Computed values

PBEsol run on Heusler Co2MnSi, indium on the cobalt site (InCo), 25% In finished: density of states within about 0.4 eV of the Fermi level = 0.761 states/eV per atom, spin polarisation near the Fermi level = -1.51 %, net spin moment of the cell = 7.398 μB, largest spin moment on one atom = 2.957 μB
HSE06+D3(BJ) run on ordered NbMoS2.5Se1.5 (#1), phosphorus on the selenium site (PSe) (site 1 of 3), 1 in 6 (remark: doubtful: the cells may differ in a second way, such as a distortion that only some of them made, so their differences needn't come from the stated change) finished: density of states within about 0.4 eV of the Fermi level = 0.292 states/eV per atom
r2SCAN run on cesium palladium gold oxide Cs2PdAuO4 (#38), neutral interstitial cesium (Cs_i), 32-atom cell finished: density of states within about 0.4 eV of the Fermi level = 0.517 states/eV per atom
r2SCAN run on calcium nickel zinc antimonide Ca3Ni2Zn2Sb4 (#164), mercury on the zinc site (HgZn), 1 in 6 finished: density of states within about 0.4 eV of the Fermi level = 0.523 states/eV per atom
r2SCAN run on L12 titanium trialuminide, zinc on the aluminum site (ZnAl), 1 in 24 finished: density of states within about 0.4 eV of the Fermi level = 0.498 states/eV per atom
r2SCAN run on nickel tantalum sulfide NiTa2S6, neutral sulfur monovacancy (VS) (next to 1 Ni and 2 Ta) in a sheet, 27-atom cell finished: density of states within about 0.4 eV of the Fermi level = 0.225 states/eV per atom
v2-sregTM run on intermetallic Y2PdGa7 (#99) finished: density of states within about 0.4 eV of the Fermi level = 0.292 states/eV per atom
LDA run on intermetallic ScNi4Au (#216) finished: density of states within about 0.4 eV of the Fermi level = 1.114 states/eV per atom
r2SCAN run on GaMo2C MAX phase (#194), nickel on the molybdenum site (NiMo), 1 in 16 finished: density of states within about 0.4 eV of the Fermi level = 0.512 states/eV per atom
LDA run on zirconium copper germanide ZrCuGe (#139) finished: density of states within about 0.4 eV of the Fermi level = 0.364 states/eV per atom
HSE06 run on silver tin antimonide Ag6SnSb (#123), magnesium on the tin site (MgSn), 1 in 4 (remark: doubtful) finished: density of states within about 0.4 eV of the Fermi level = 0.261 states/eV per atom
LDA run on Ag3Cl4F2 (#44) finished: density of states within about 0.4 eV of the Fermi level = 0.643 states/eV per atom
HSE06 run on intermetallic Tb2CoGa8 (#123), germanium on the gallium site (GeGa) (site 2 of 3), 12.5% Ge (remark: not the ground state) finished: density of states within about 0.4 eV of the Fermi level = 0.312 states/eV per atom, spin polarisation near the Fermi level = -1.31 %, net spin moment of the cell = 11.71 μB, largest spin moment on one atom = 6.078 μB
TM run on intermetallic VIrCoGa (#216) finished: density of states within about 0.4 eV of the Fermi level = 0.475 states/eV per atom, spin polarisation near the Fermi level = 84.80 %, largest spin moment on one atom = 1.449 μB
HSE06 run on Sn3MoS4Te4 (#8), selenium on the tellurium site (SeTe) (4-fold site), 1 in 8 (remark: doubtful: the cells may differ in a second way, such as a distortion that only some of them made, so their differences needn't come from the stated change) finished: density of states within about 0.4 eV of the Fermi level = 0.149 states/eV per atom
vdW-DF-cx run on ordered Hf0.75Zr0.25S1.25Te0.75 (#156) finished: density of states within about 0.4 eV of the Fermi level = 0.240 states/eV per atom
PBEsol run on PdNiIn2 (Fm-3m), neutral Ni-on-Pd antisite, 32-atom cell finished: density of states within about 0.4 eV of the Fermi level = 0.453 states/eV per atom
r2SCAN run on intermetallic YCo3Cu2 (#191), neutral yttrium monovacancy (VY), 36-atom cell finished: density of states within about 0.4 eV of the Fermi level = 0.645 states/eV per atom, spin polarisation near the Fermi level = -42.66 %, net spin moment of the cell = 27.36 μB, largest spin moment on one atom = 1.806 μB
PBEsol run on titanium iridium germanide TiIrGe (#190), neutral antisite germanium on the iridium sublattice (GeIr) (10-fold site), 36-atom cell finished: density of states within about 0.4 eV of the Fermi level = 0.519 states/eV per atom
r2SCAN run on La8P3NTe4 (#166) finished: density of states within about 0.4 eV of the Fermi level = 0.391 states/eV per atom
HSE06 run on In5N2As2Sb (#8), neutral indium monovacancy (VIn) (site 1 of 5), 30-atom cell finished: density of states within about 0.4 eV of the Fermi level = 0.228 states/eV per atom
HSEsol run on TaIr17Al54 (R3m) finished: density of states within about 0.4 eV of the Fermi level = 0.137 states/eV per atom
rVV10 run on yttrium cobalt aluminum germanide Y2Co3AlGe4 (#115), neutral yttrium monovacancy (VY), 30-atom cell finished: density of states within about 0.4 eV of the Fermi level = 0.728 states/eV per atom, net spin moment of the cell = 0.046 μB, largest spin moment on one atom = 0.032 μB
vdW-DF3-opt2 run on barium ruthenium trioxide (BaRuO3) (#186), fluorine on the oxygen site (FO), 16.7% F finished: density of states within about 0.4 eV of the Fermi level = 0.535 states/eV per atom